CH2CH(ads) → C2H2(ads) + H(ads) on Al-terminated Al3Ta(110) was studied in rev-vdW-DF2 (remark: not checked against measurements), where its reaction energy (each species adsorbed separately) equals 0.57 eV.

The reaction Al-O + H2O → Al-OH + H-O of one molecule with one Al-O bond in amorphous Al2O3 (at one 1.95 Å bond picked as typical, with the attacked Al bonded to 5 O, and the leaving O to 3 Al at angles of 98° and 121° to the bond) was studied in rev-vdW-DF2 on r2SCAN+rVV10 geometries (remark: the same calculation in r2SCAN+rVV10 missed its lab check on reaction energies; a learned potential made the glass; other bonds change too; the search is unsure in glasses with a metal; includes a lasting rearrangement of the glass), where its reaction energy (from the free gas and the empty glass, negative if favourable) equals 1.00 eV.

Within HSE06-D3(BJ)//r2SCAN+rVV10 with a CCSD(T) cluster correction, the etch step (*Si)2(*SiCl)Si• + IF5(g) → (*Si)2(*SiCl)SiF + IF4(g) (the dangling bond taking F from IF5) on mono-Cl-terminated Si(100)-(2×1) (one Cl bonded to each dimer atom) (1.18 nm^2 surface supercell) (remark: not checked against measurements; its electronic state is in doubt) is found to have a reaction energy (from the separated reactants to the adsorbed products, before desorption) of -1.96 eV and a desorption energy of the gaseous product of 0.33 eV.

the reaction Co(EtCp)2* → Co(cyclo[C(CHCH3)CHCHCHCH])(EtCp)* + H* on Si-terminated CoSi2(111) was studied in RPBE//rev-vdW-DF2 (remark: this method puts whole depositions too far uphill), where its reaction energy (each species adsorbed separately) equals 0.29 eV.

Within r2SCAN+rVV10, the reaction Si-O + HF → Si-F + H-O of one molecule with one Si-O bond in SiO2 glass of ordinary density modelled by the bond-switching method (lowest obtained in a survey of bonds of the same type) (remark: this method missed its lab check on reaction energies; the glass is a bond-switching model) is found to have a reaction energy (from the free gas and the empty glass, negative if favourable) of -1.28 eV.

The reaction [C6H6N]* + MoO2Cl2 → Cl* + [C6H6N]MoO2Cl* at a full inhibitor layer of aniline (bound by aniline → C6H6N* + H*; 4.5 per nm²) on bare C54-TiSi2(001) (1.57 nm² cell) was studied in optB88-vdW//r2SCAN+rVV10 (remark: not checked against measurements; the slab has a lower form), where its reaction energy (from the separated reactants to the adsorbed products) equals -1.51 eV and its reaction energy (from the separated reactants to the separated products) equals 1.52 eV.

scission of a ring bond in cyclo[CH(O)CHCHCHCH]*, yielding CHCHCHCHCHO*, on Ru(0001) was studied in RPBE//rev-vdW-DF2 (remark: not checked against measurements), where its reaction energy (each species adsorbed separately) equals -0.43 eV.

Within RPBE//rev-vdW-DF2, the decomposition of surface-bound CH3OH to surface-bound CH2OH and hydrogen adatom on Mo(111) (remark: not checked against measurements) is found to have a reaction energy (each species adsorbed separately) of -0.07 eV.

the elementary step CH3CH(CH3)NH* + * → CH3CH(CH3)N* + H* on θ-CuAl2(001) with Al termination was studied in optB88-vdW//rev-vdW-DF2 (remark: not checked against measurements), where its reaction energy (each species adsorbed separately) equals -0.30 eV.

the reaction RhF* + H* → Rh* + HF* on Rh(111) was studied in optB88-vdW//rev-vdW-DF2 (remark: this method puts whole depositions too far uphill), where its reaction energy (each species adsorbed separately) equals 0.80 eV.

Within rev-vdW-DF2//r2SCAN+rVV10, the reaction HfCp2Cl2 → C10H9Cl2Hf* + H* (by C-H scission; HfCp2Cl2 = dichlorobis(cyclopentadienyl)hafnium) at a full inhibitor layer of (dimethylamino)trimethylsilane (bound by SiMe3(NMe2) → SiC5H14N* + ½ H2; 2.0 per nm²) on bare W(110) (1.48 nm² cell) (remark: not checked against measurements; the inhibitors move aside, over an unknown barrier) is found to have a reaction energy (from the separated reactants to the adsorbed products) of -0.91 eV.

the decomposition of surface-bound CH2NCH2 to surface-bound CH2NCH and hydrogen adatom on Ir(111) was studied in rev-vdW-DF2 (remark: not checked against measurements), where its reaction energy (each species adsorbed separately) equals -0.25 eV.

the reaction Ti(NH2)CpCl3* → TiCpCl3* + NH2* on N/Ti-terminated TiN(100) was studied in rev-vdW-DF2 (remark: this method puts whole depositions too far uphill), where its reaction energy (each species adsorbed separately) equals 1.24 eV.

Within RPBE//rev-vdW-DF2, cyclo[C(CH2CH3)CH2CH2CH2CH]* + * → cyclo[C(CH2CH3)CH2CH2CHCH]* + H* on NiSi(111) (Ni/Si-terminated) (remark: not checked against measurements) is found to have a reaction energy (each species adsorbed separately) of -0.52 eV.

The reaction O-H* + Hf(NMe2)4 → O-Hf(NMe2)3* + HNMe2 (Hf(NMe2)4 = tetrakis(dimethylamido)hafnium) at a full inhibitor layer of benzenethiol (bound by PhSH + OH* → C6H5S* + H2O; 4.2 per nm²), less one molecule per cell, on amorphous HfO2 with 6.7×10¹⁴ OH/cm² (simulation cell cross-section 1.19 nm²) was studied in optB88-vdW//r2SCAN+rVV10 (remark: not checked against measurements; a surface atom is drawn up, over an unknown barrier; one patch of a glass that a learned potential made; the separated products may be too high), where its reaction energy (from the separated reactants to the separated products) equals -0.08 eV.

The reaction H* + H* → H2(g) (recombinative desorption) at the two atoms of one dimer (Ge-H and Ge-H) on Ge-terminated Si(001)-(2×1), clean apart from the reaction site, with Ge as the top atomic layer (periodic surface cell, 2.36 nm²) was studied in r2SCAN+rVV10 (remark: not checked against measurements; other bonds change too; the surface rearranged as it relaxed), where its reaction energy (to the separated products) equals 1.27 eV, its reaction energy (to the adsorbed products, before desorption) equals 1.20 eV and its desorption energy of the gaseous product equals 0.08 eV.

the reaction SiH4* + F* → SiH3* + HF* on Si-terminated tetragonal MoSi2(112) was studied in r2SCAN+rVV10//rev-vdW-DF2 (remark: not checked against measurements), where its reaction energy (each species adsorbed separately) equals 0.94 eV.

Within rev-vdW-DF2, the reaction Ta(HI)NI* → TaNI* + HI* on N-terminated ε-TaN(10-11) (remark: this method puts whole depositions too far uphill) is found to have a reaction energy (each species adsorbed separately) of -0.26 eV.

Within r2SCAN+rVV10//rev-vdW-DF2, the reaction MoO(NH3)Cl4* → MoO(HCl)(NH2)Cl3* on Mo/N-terminated β-Mo2N(001) (remark: this method puts whole depositions too far uphill; may include the slab's own magnetism) is found to have a reaction energy (each species adsorbed separately) of 1.74 eV.

The etch step *NiBr + *Br → NiBr2(g) (the Ni is an adatom, and takes Br from the terrace) on NiAl(110) with 1.1 Br per nm² on its terrace (0.92 nm² cell) was studied in rev-vdW-DF2//r2SCAN+rVV10 (remark: not checked against measurements; the open-shell product is less sure), where its reaction energy (to the separated products) equals 2.99 eV, its desorption energy of the gaseous product equals 2.99 eV and its desorption energy of the gaseous product (from its lowest adsorbed form found) equals 3.13 eV.

breakdown of (CH3)2NNH2 already adsorbed on Hf/N-terminated HfN(100) into N(CH3)2* and NH2* was studied in RPBE//rev-vdW-DF2 (remark: not checked against measurements; the program warned about an electronic state), where its reaction energy (each species adsorbed separately) equals -2.81 eV.

Within RPBE//r2SCAN+rVV10, the etch step *Sn + *OH + HCl(g) → *Sn-Cl + H2O(g) (HCl turning OH into H2O) on hydroxylated rutile SnO2(110), with 4.7 terminal OH and 4.7 bridging OH per nm² (1.29 nm^2 surface supercell) (remark: not checked against measurements; sensitive to the slab's thickness) is found to have a reaction energy (from the separated reactants to the separated products) of -0.30 eV and a reaction energy (from the separated reactants to the separated products, at the best site found) of -0.30 eV.

Within RPBE//rev-vdW-DF2, the reaction Ni(CH2CHCH2)(CH2CHCH)* → Ni(CH2CHCH2)* + CH2CHCH* on Ni(111) (remark: this method puts whole depositions too far uphill) is found to have a reaction energy (each species adsorbed separately) of 0.16 eV.

Within r2SCAN+rVV10//rev-vdW-DF2, CH3OH* → CH3* + OH* on Ru/Si-terminated RuSi(110) with the CsCl structure (remark: not checked against measurements) is found to have a reaction energy (each species adsorbed separately) of -0.31 eV.

the elementary step COH* + * → OH* + C* on Co(0001) was studied in optB88-vdW//rev-vdW-DF2 (remark: not checked against measurements), where its reaction energy (each species adsorbed separately) equals -0.07 eV.

the reaction Al(CH3CH(CH2)CH3)3I* → Al(CH3CH(CH2)CH3)2I* + CH3CH(CH2)CH3* on Al-terminated Al3Ti(110) was studied in rev-vdW-DF2 (remark: this method puts whole depositions too far uphill), where its reaction energy (each species adsorbed separately) equals -0.33 eV.

the surface dissociation step AlH(CH3)Cl* + * → AlH(CH3)* + Cl* on Al/Sc-terminated Al3Sc(111) was studied in optB88-vdW//rev-vdW-DF2 (remark: this method puts whole depositions too far uphill), where its reaction energy (each species adsorbed separately) equals -0.31 eV.

Within RPBE//r2SCAN+rVV10, the ligand transfer O* + NbCl5 → O-NbCl4* + Cl*, which hands Cl to a top Mo atom (originally bonded to 6 O) on pristine α-MoO3(010) (1.29 nm^2 surface supercell) (remark: not checked against measurements; other bonds change too; the slab may be too thin) is found to have a reaction energy (from the separated reactants to the product, at the best site found) of 1.62 eV.

The reaction O-[C6H11]* + Hf(NMe2)4 → O-Hf(NMe2)3* + [C6H11]NMe2 (Hf(NMe2)4 = tetrakis(dimethylamido)hafnium) at a full inhibitor layer of 3-hexyne (bound by hexyne + H* → C6H11*; 2.8 per nm²) on Cu2O(100) with 5.6 bridging OH/nm² (model of native copper oxide) (simulation cell cross-section 1.43 nm²) was studied in HSE06-D3(BJ)//r2SCAN+rVV10 (remark: not checked against measurements), where its reaction energy (from the separated reactants to the adsorbed products) equals 2.54 eV and its reaction energy (from the separated reactants to the separated products) equals -0.52 eV.

Within r2SCAN+rVV10//rev-vdW-DF2, CHC* → CH* + C* on Al/Ir-terminated IrAl(110) (remark: not checked against measurements) is found to have a reaction energy (each species adsorbed separately) of 1.05 eV.

The reaction CBr4(g) → CBr3* + Br* (dissociative adsorption; CBr3 goes to the P atom and Br to the In atom) at two top atoms that surface each other across a trough (bare In and bare P) on clean InP(110) (1.47 nm² cell) was studied in RPBE//r2SCAN+rVV10 (remark: not checked against measurements; its electronic state is in doubt; other bonds change too), where its reaction energy (from the separated reactants to the product) equals -0.49 eV.

Within HSE06-D3(BJ)//r2SCAN+rVV10, the reaction O-[C6H11]* + HfCl4 → O-HfCl3* + [C6H11]Cl at a full inhibitor layer of 3-hexyne (bound by hexyne + H* → C6H11*; 2.7 per nm²), less one molecule per cell, on amorphous TiO2 with 4.1×10¹⁴ OH/cm² (simulation cell cross-section 1.46 nm²) (remark: not checked against measurements; one patch of a glass that a learned potential made; the separated products may be too high) is found to have a reaction energy (from the separated reactants to the separated products) of -0.21 eV.